Simulation summary

- TaNb2C3 (P4/nmm), (100) surface, 7.9 Å film: r2SCAN meta-GGA γ_surf 3.35 J m-2
- hexagonal Ba3RuN3 (P6_3/m), (0001) face, slab thickness = 5.5 Å: PET-OMat-S (machine-learned potential) γ_surf 0.29 J m-2
- tetragonal NbGa (I4_1/amd), (001) face, slab thickness = 19.7 Å: BLYP (remark: doubtful: it includes the strain energy of another functional's geometry) γ_surf 1.67 J m-2
- tetragonal Hf3NbCN2 (I4mm), (100) face, slab thickness = 9.0 Å: r2SCAN meta-GGA γ_surf 1.71 J m-2
- hexagonal La2O3, (10-11) face, slab thickness = 8.9 Å: r2SCAN meta-GGA γ_surf 1.21 J m-2
- monoclinic V4Cr3 (Cm), (010) face, slab thickness = 5.8 Å: r2SCAN meta-GGA γ_surf 3.37 J m-2
- trigonal YPd2ZnGa2 (P-3m1), (11-20) face, slab thickness = 4.3 Å: r2SCAN meta-GGA γ_surf 1.27 J m-2
- orthorhombic La3Pt2NiZnSn2 (Amm2), (010) face, slab thickness = 19.4 Å: GGA-PBEsol γ_surf 1.12 J m-2
- tetragonal LaNi4Zn2 (I4/mmm), (100) face, slab thickness = 9.3 Å: GGA-PBEsol γ_surf 1.71 J m-2
- orthorhombic GaAlAsSb (Pmc2_1), (010) face, slab thickness = 21.6 Å: r2SCAN meta-GGA γ_surf 0.52 J m-2
- monoclinic Ag5Al3 (C2/m), (100) face, slab thickness = 13.9 Å: r²SCAN+SOC (remark: doubtful: it includes the strain energy of another functional's geometry) γ_surf 0.89 J m-2
- orthorhombic W2NiB2 (Immm), (010) face, slab thickness = 6.8 Å: HSE12s (remark: doubtful: it includes the strain energy of another functional's geometry) γ_surf 3.53 J m-2